First-principles data

compound, case, functional, remark, "adsorption energy for molecular (undissociated) adsorption, negative if favourable [eV]"
clean Ru(0001), "tricarbonyl(trimethylenemethane)ruthenium adsorbed on a full inhibitor layer of 1,2-ethanedithiol (bound by ethanedithiol → C2H5S2* + ½ H2; 3.2 per nm²), less one molecule per cell,, 1.57 nm² supercell", rev-vdW-DF2//r2SCAN+rVV10, "not checked against measurements; the inhibitors move aside, over an unknown barrier", -2.53
"Si0.5Ge0.5(100), with OH on each dimer's Si and H on its Ge, on alternate sides of the row", "MoF6 adsorbed, 1.22 nm² cell", HSE06-D3(BJ)//r2SCAN+rVV10, not checked against measurements; an electron probably moves on adsorption; its electronic state is in doubt; one random arrangement of the alloy, -1.07
clean W(110), "(cyclopentadienyl)trimethoxohafnium adsorbed on a full inhibitor layer of aniline (bound by aniline → C6H6N* + ½ H2; 2.7 per nm²), less one molecule per cell,, 1.48 nm² supercell", rev-vdW-DF2//r2SCAN+rVV10, not checked against measurements, -0.86
amorphous HfO2 with 6.7 OH per nm², "HfCl4 adsorbed on a full inhibitor layer of phenylphosphonic acid (bound by PhPO3H2 + OH* → PC6H5O3* + H* + H2O; 3.3 per nm²), less one molecule per cell,, 1.19 nm² cell", HSE06-D3(BJ)//r2SCAN+rVV10, not checked against measurements; includes a rearrangement of the surface; one patch of a glass that a learned potential made, -1.65